First-principles data

DFT-r2SCAN run on Nb2OsAl3 in P63/mmc finished: spin polarisation of the current, negative for the minority spin = 0.00 %, lowest plasma frequency of any direction = 3.38 eV, highest plasma frequency of any direction = 3.54 eV, resistivity times mean free path = 15.5 10⁻¹⁶ Ω m², resistivity times mean free path, along the best axis = 15.5 10⁻¹⁶ Ω m², resistivity times mean free path, along the worst axis = 15.5 10⁻¹⁶ Ω m²
DFT-r2SCAN run on CsCl-type RuSi in Pm-3m finished: spin polarisation of the current, negative for the minority spin = 0.00 %, lowest plasma frequency of any direction = 5.69 eV, highest plasma frequency of any direction = 5.69 eV, resistivity times mean free path = 18.1 10⁻¹⁶ Ω m², resistivity times mean free path, along the best axis = 18.1 10⁻¹⁶ Ω m², resistivity times mean free path, along the worst axis = 18.1 10⁻¹⁶ Ω m²